Simulation summary

pair of neutral Ga and Au atoms in vacuum, pair energy minus the sum of the isolated-atom energies, lowest state found
functional: scalar-relativistic r2SCAN
remark: not checked against measurements
interaction energy (0.35 Å apart): 8480.0 eV
interaction energy (0.4 Å apart): 5800.4 eV
interaction energy (0.45 Å apart): 4095.8 eV
interaction energy (0.5 Å apart): 2939.2 eV
interaction energy (0.6 Å apart): 1540.8 eV
interaction energy (0.7 Å apart): 855.4 eV

amorphous In-Ga-Zn oxide (In:Ga:Zn = 1:1:2), O atom (bonded to 3 In and 1 Zn at 2.00 to 2.31 Å), defect-free, quenched sample 4
functional: HSE06 on r2SCAN geometries
remark: such values missed their lab check; a learned potential made the glass
quadrupole coupling C_Q of ¹⁷O: -3.49 MHz

pair of neutral Sb and La atoms in vacuum, lowest electronic state found, classical scattering, repulsive part of the potential, Sb projectile on a stationary La target, lab-frame energy
functional: scalar-relativistic r2SCAN
remark: not checked against measurements
nuclear stopping cross section (at 188 eV): 583 eV Å²
nuclear stopping cross section (at 563 eV): 1080 eV Å²
nuclear stopping cross section (at 1877 eV): 1990 eV Å²
nuclear stopping cross section (at 5630 eV): 3180 eV Å²

HfZrO4 (space group Pc), W on Hf's site next to a vacancy of Hf, an ordered alloy, in its lowest form at each charge
functional: r²SCAN
remark: not checked against measurements
relaxation volume (charge -3, Fermi level at the valence band top): 5.8 Å³
relaxation volume (charge -3, Fermi level at the conduction band bottom): -0.5 Å³

the reaction CH3CHC* → CH2CHC* + H* on N/Ti-terminated TiN(100)
functional: harmonic transition-state theory on RPBE//rev-vdW-DF2
log10 of the forward rate constant in s⁻¹ (200 °C): -2.2
log10 of the forward rate constant in s⁻¹ (300 °C): 0.3
log10 of the forward rate constant in s⁻¹ (400 °C): 2.0
log10 of the backward rate constant in s⁻¹ (300 °C, per site at unit coverages): 8.8

hydroxylated bixbyite Y$_{2}$O$_{3}$(111) slab with 3.1 OH_br per nm² plus 3.1 adsorbed HF per nm², removal of one surface atom as H2O(g), surface unit cell of 1.94 nm²
functional: HSE06//r2SCAN+rVV10
remark: not checked against measurements; a rebuilt layer, which a real surface needn't reach; an upper bound
removal energy (at the easiest site found, with any ligands taken from the surface): 1.25 eV

amorphous HfO2 with 6.7 F per nm², MoF6 adsorbed, 1.19 nm² cell
functional: HSE06-D3(BJ)//r2SCAN+rVV10
remark: not checked against measurements; includes a rearrangement of the surface; one patch of a glass that a learned potential made; the slab has a lower form
molecular adsorption energy (negative if bound): -1.49 eV

bilayer of α-In2Se3-type Ga2S3 (fourfold side down) in AbBcA BcCaB stacking, site letters run upward through the stack, cations lowercase and anions uppercase
functional: optB86b-vdW
remark: not checked against measurements
theoretical band gap: 0.4 eV

SiH2(NMe2)2 adsorbed on Si(100)-(2×1), with one OH and one H on each dimer, and every OH on the same side of the row, 0.85 intact molecules per nm²
functional: ωB97M-V//r2SCAN+rVV10
remark: not checked against measurements
adsorption energy (negative if bound): -0.88 eV

a 4-layer stack of H-MoTe2 in AbA CaC AbA BcB stacking, sites lettered from the bottom, anions in capitals
functional: r2SCAN+rVV10
remark: not checked against measurements
mean electrostatic potential at layer 2's atoms minus layer 1's (from the bottom): 54.9 mV
electron transfer upward from layer 1 to layer 2: -1.64 ×10¹² cm⁻²
mean electrostatic potential at layer 3's atoms minus layer 2's (from the bottom): -50.8 mV
electron transfer upward from layer 2 to layer 3: 1.59 ×10¹² cm⁻²
mean electrostatic potential at layer 4's atoms minus layer 3's (from the bottom): -57.3 mV
electron transfer upward from layer 3 to layer 4: 1.64 ×10¹² cm⁻²

gas-phase reaction CH3CH2OH + SiF(OSiH3)3 → HF + Si(OSiH3)3(OCH2CH3), second reactant: a molecular model of a fluoride; surface modeled: silica
functional: transition-state theory with Eckart tunneling on PBE0-D3(BJ)//ωB97X-D3(BJ)
remark: not checked against measurements
log10 of the rate constant in cm³ molecule⁻¹ s⁻¹ (100 °C, high-pressure limit): -27.5
log10 of the rate constant in cm³ molecule⁻¹ s⁻¹ (200 °C, high-pressure limit): -25.1
log10 of the rate constant in cm³ molecule⁻¹ s⁻¹ (300 °C, high-pressure limit): -23.5
log10 of the rate constant in cm³ molecule⁻¹ s⁻¹ (400 °C, high-pressure limit): -22.4

interstitial H$_{2}$ molecule in amorphous In-Ga-Zn oxide (In:Ga:Zn = 3:1:1), E$_{F}$ at the conduction band minimum, H$_{2}$ gas reservoir, average for sites adjoining voids
functional: r²SCAN
remark: a learned potential made the glass; not checked against measurements
formation energy (charge 0, where H2 stays whole): 0.11 eV

H diffusing outward at the Rh(111) surface, the most weakly bound atom of an adsorbed layer of 10.6 H atoms/nm² (6 per cell), with the others left on the surface, from its most stable site up to 2.15 Å deep to that on the surface, no tunneling
functional: r2SCAN+rVV10 + harmonic transition-state theory on rescaled rev-vdW-DF2 geometries and vibrations
remark: not checked against measurements; the slab may have a lower magnetic state
log10 of the rate constant in s⁻¹ (200 °C): 10.9
log10 of the rate constant in s⁻¹ (300 °C): 11.3
log10 of the rate constant in s⁻¹ (400 °C): 11.5

Ti-N cleavage by Cl⁻(aq) in Ti(OH)$_{3}$-NHTi(OH)$_{3}$ (oxidized Ti nitride surface, cluster model), extra explicit waters: 3, etchant: 1 M, path: new group binds to the metal first
functional: ωB97M-V/C-PCM//B3LYP-D4
remark: this method missed its lab check; the change with temperature is unreliable; a lower path may exist; the metal has fewer neighbors than in many solids, so may react far more easily than its film; the metal may hold too few waters; ωB97M-V's barriers on metals are below measured ones; forms with a further bridge, which can be much lower, were left out
log10 of the Eyring rate per bond in s⁻¹ (80 °C, 1 mol/L of etchant): -4.4

bare MgO(100), O atom (bonded to H and O, and to Mg of the surface; donating an H bond to O; one of 2 alike) of intact adsorbed H2O2, coverage 0.71 per nm²
functional: r2SCAN ΔSCF on r2SCAN+rVV10 geometries
remark: not checked against measurements
initial-state part of the O 1s shift (relative to O bonded to H and O in gaseous H2O2): -0.95 eV

(111) surface of iridium with 25% of its fcc hollows occupied by oxygen in a 2×2 superstructure, Si atom (bonded to 3 Cl and Si; one of 2 alike) of intact adsorbed Si2Cl6, θ = 0.98 nm⁻²
functional: r2SCAN+rVV10
remark: at best metastable, as a reacted form is lower
shortest bond length Si-Cl: 2.03 Å
longest bond length Si-Cl: 2.04 Å
bond length Si-Si: 2.37 Å
height above the adsorbate-free surface's top heavy atom: 3.0 Å

wurtzite ZnO with Na on 4.17% of the cation sites and B on 4.17% of the cation sites, stress-free, one quasi-random Zn44Na2B2O48 cell
functional: r²SCAN
remark: not checked against measurements
electromechanical coupling kt²: 7.1 %

gas-phase ion-pair formation e⁻ + Sc(OMe)2 → Sc(OMe)⁺ + OCH3⁻ + e⁻
functional: PBE0-D3(BJ)//ωB97X-D3(BJ)
remark: not checked against measurements
thermochemical threshold energy at 0 K: 9.24 eV

amorphous oxide of In and Ga in the atomic ratio 1:5, O atom (of a hydroxyl; neighbours Ga at 1.94 Å (which has 5 O), In at 2.18 Å (5 O); H at 0.965 Å; 0.96 Å from the defect) at interstitial H (charge -1; as a hydroxyl; nearest metals Ga at 2.4 Å, Ga at 2.7 Å, In at 2.7 Å, Ga at 2.9 Å and Ga at 3.6 Å)
functional: r²SCAN
remark: not checked against measurements; a learned potential made the glass; metals trap two of the electrons, and in HSE06 such forms are almost never as stable as charge +1; includes a lasting rearrangement of the glass; without the cell's charged background, about 0.2 eV higher per unit of positive charge; with the core hole its sign may differ
initial-state O 1s binding-energy shift (relative to its element's mean in the defect-free film): 0.31 eV
initial-state O 1s binding-energy shift (relative to the same atom without the defect): 0.60 eV

pair of neutral Cl and Ag atoms in vacuum, for the lowest state found, signed by the polarity of the silver end
functional: scalar-relativistic r2SCAN
dipole moment (1.2 Å apart): 2.03 D
dipole moment (1.3 Å apart): 2.36 D
dipole moment (1.4 Å apart): 2.67 D
dipole moment (1.5 Å apart): 2.97 D
dipole moment (1.6 Å apart): 3.28 D
dipole moment (1.8 Å apart): 3.88 D

amorphous InGaZnO4 with 6.9 OH per nm², reaction O-SiH2(NHtBu)* + H2O → O-SiH2(OH)* + tBuNH2 (co-reactant's ligand exchange; following O-H* + SiH2(NHtBu)2 → O-SiH2(NHtBu)* + tBuNH2; the grafted Si is bonded to one O of the surface), 1.16 nm² cell
functional: rev-vdW-DF2//r2SCAN+rVV10
remark: not checked against measurements; one patch of a glass that a learned potential made
adsorption energy before reaction (negative if bound): -0.60 eV
reaction energy (from the separated reactants to the separated products): -0.34 eV
reaction energy (from the separated reactants to the adsorbed products, before desorption): -0.82 eV
desorption energy of the gaseous product: 0.48 eV

wurtzite AlN (space group P63mc), O on N's site, charge 0, spin 1/2, about Cs symmetry, nucleus: Al with 3 N at 1.86 to 1.87 Å and 1 O at 1.87 Å, 3.2 Å from the atom with the most spin
functional: PBEsol on HSE06 geometries
remark: this charge is never the stable one; the isotropic part lacks core polarization
isotropic ²⁷Al hyperfine coupling a: 26.5 MHz
axial ²⁷Al hyperfine coupling b (A∥ = a + 2b): 1.48 MHz

gaseous Pd(hfac)2, name: bis(hexafluoroacetylacetonato)palladium
functional: binary-encounter-Bethe (BEB) theory on Hartree-Fock orbitals with an ωB97M-V threshold
remark: not checked against measurements; Hartree-Fock's electronic state may differ from DFT's
electron-impact ionization rate coefficient (Maxwellian electrons, kT = 2 eV): 2.1e-16 m³/s
electron-impact ionization rate coefficient (Maxwellian electrons, kT = 3 eV): 2.1e-15 m³/s
electron-impact ionization rate coefficient (Maxwellian electrons, kT = 5 eV): 1.8e-14 m³/s
electron-impact ionization rate coefficient (Maxwellian electrons, kT = 10 eV): 1.3e-13 m³/s

pristine ruthenium (0001) substrate, surface Ru atom (bonded to 9 Ru, and to N of the adsorbate; 0.1 Å above the adsorbate-free surface's top heavy atom; one of 2 alike) beside intact adsorbed Ta(NMe2)5, θ = 0.99 nm⁻²
functional: PBEsol ΔSCF on r2SCAN+rVV10 geometries
remark: its lab check passed, but had no case like this; at best metastable, as a reacted form is lower
core-level Ru 3d5/2 binding energy (from the Fermi level, calibrated to one measured line): 279.82 eV
core-level Ru 3d5/2 binding-energy shift (relative to the substrate's own line): -0.17 eV

the aqueous cleavage of the W-O bond of WO2(OH)-OWO2OH (a cluster model of WO3) by H3PO4, 3 further explicit waters, etchant at 1 mol/L, a path on which the metal first binds the new group
functional: ωB97M-V/C-PCM//B3LYP-D4
remark: this method missed its lab check; no saddle was found, so a constrained structure stands in for it; in ωB97M-V/SMD it lies below a neighboring minimum, so is no barrier from that side; includes the metal's uptake of water; the metal may hold too few waters; forms with a further bridge, which can be much lower, were left out
Gibbs energy of the third transition state relative to the separated reactants (W-O breaks, 25 °C): -9.9 kJ/mol

iodine adatom layer on the aluminum-terminated RuAl(100) surface, 1.07 nm² surface supercell
functional: r2SCAN+rVV10//rev-vdW-DF2
remark: not checked against measurements
mean formation energy per adsorbate (6.5 per nm², against I2(g)): -1.81 eV
mean formation energy per adsorbate (7.4 per nm², against I2(g)): -1.59 eV
mean formation energy per adsorbate (8.4 per nm², against I2(g)): -1.42 eV

gaseous ScCp2(iPr)
functional: PBE0-D3(BJ)
dipole moment: 0.86 D
HOMO energy: -5.55 eV
theoretical HOMO-LUMO gap: 4.43 eV
zero-point energy: 683.9 kJ/mol
standard entropy at 298 K: 495 J/(mol K)
harmonic wavenumber of the strongest infrared band: 804 cm-1

(101) surface of α-cristobalite SiO$_{2}$ with a single-silanol density of 4.9 nm⁻², N atom (in C6H16HfN2; bonded to 2 C and Hf; one of 2 alike) of the adsorbed product of the step O-H* + O-Hf(NEtMe)3* → (O)2Hf(NEtMe)2* + HNEtMe (earlier: Hf(NEtMe)4 binds at O-H and loses NEtMe as HNEtMe), θ = 0.61 nm⁻²
functional: r2SCAN ΔSCF on r2SCAN+rVV10 geometries
remark: its lab check passed, but had no case like this; the product may have lower forms
core-level N 1s binding energy (from the vacuum level of the adsorbate-free surface, calibrated to one measured line): 403.38 eV

gas-phase reaction MoO2Br2 + B(OH)(OSiH3)2 → MoO(OB(OSiH3)2)(OH)Br2, second reactant: a molecular model of boron's hydroxyl; surface modeled: silica
functional: transition-state theory with Eckart tunneling on PW6B95-D3(BJ)//ωB97X-D3(BJ)
remark: not checked against measurements; part of the path wasn't followed, so the barrier may be higher
log10 of the rate constant in cm³ molecule⁻¹ s⁻¹ (100 °C, high-pressure limit): -27.4
log10 of the rate constant in cm³ molecule⁻¹ s⁻¹ (200 °C, high-pressure limit): -25.1
log10 of the rate constant in cm³ molecule⁻¹ s⁻¹ (300 °C, high-pressure limit): -23.6
log10 of the rate constant in cm³ molecule⁻¹ s⁻¹ (400 °C, high-pressure limit): -22.5

Co at the Ru/TiN coincidence phase boundary, (0001) plane of Ru against the N-terminated (111) plane of TiN, on the most open Ru position, 1 solute per 1.01 nm², 16:13 surface-cell ratio, 13.9° in-plane rotation, TiN under 0.3% and 0.3% strain
functional: r²SCAN
remark: not checked against measurements; an idealized interface, with no sites tried inside the TiN
segregation energy from a substitutional site in bulk Ru (negative if bound): -0.07 eV

perovskite BaTiO3 with 1 Ge for Ti in 8 formula units, stress-free, space group R3m, pseudocubic axes a ≤ b ≤ c, single domain at 0 K and fixed strain
functional: LDA
remark: the same calculation in r2SCAN+rVV10 missed its lab check; the cell is polar, so this may be a frozen ferroelectric's response
mean static permittivity: 113
static permittivity along a: 113
static permittivity along b: 113
static permittivity along c: 113

zinc-blende boron nitride, Zn atom occupying a B lattice site, global-minimum configuration found for each charge state
functional: HSE06
remark: a charge isn't stable at this strain; not checked against measurements
transition level above the valence band top at +2% biaxial strain in the (001) plane in the most favourable orientation (+1/0): -0.099 eV